DFT results

formula  symmetry  system  functional  remark  result
Sr3Ca4  I4/mmm  (001) surface, 15.1 Å film  r2SCAN+rVV10  -  density of states within about 0.2 eV of the Fermi level 1.555 states/eV per atom
Ta2VSi2  P4/mbm  -  N12  -  density of states within about 0.2 eV of the Fermi level 0.709 states/eV per atom
PuCu₂Si₂ (plutonium copper silicide)  No. 139  (100) surface, 3.9 Å film  PBEsol+SOC  not the ground state  density of states within about 0.2 eV of the Fermi level 1.625 states/eV per atom; largest spin moment on one atom 4.833 μB; largest orbital moment on one atom, in size 2.860 μB
intermetallic NiCu₅  No. 164  -  HSE06  -  density of states within about 0.2 eV of the Fermi level 0.217 states/eV per atom; spin polarisation near the Fermi level -1.60 %; largest spin moment on one atom 1.063 μB
intermetallic RhPd₈(110) surface  No. 139  5.8 Å film  r2SCAN  doubtful  density of states within about 0.2 eV of the Fermi level 2.080 states/eV per atom
TaMo2C  P63/mmc  (11-20) surface, 6.0 Å film  HSE03  doubtful: the cells may differ in a second way, such as a distortion that only some of them made, so their differences needn't come from the stated change  density of states within about 0.2 eV of the Fermi level 0.544 states/eV per atom
intermetallic TaPd₃  -  (10-10) surface slab, about 14 Å thick ({10-10} on the underlying hexagonal axes), with Pt for the outermost Pd  WC  -  density of states within about 0.2 eV of the Fermi level 0.574 states/eV per atom
LaIrRhAs2  P4/nmm  (100) surface, 4.3 Å film  r2SCAN  -  density of states within about 0.2 eV of the Fermi level 0.427 states/eV per atom